Simulation summary

DFT (r2SCAN) gives Li on Ti's site in amorphous Ti42C17N41 (mean over sites) (remark: not checked against measurements; a learned potential made the glass) an E_f of the substitutional defect relative to bulk Li and bulk Ti of 2.14 eV.

rev-vdW-DF2 gives TiBr4 adsorbed on the clean Co(0001) surface (coverage 1.19 per nm², intact) (remark: the same calculation in r2SCAN+rVV10 missed its lab check) an adsorbate binding energy Eb (more negative = stronger binding) of -3.06 eV.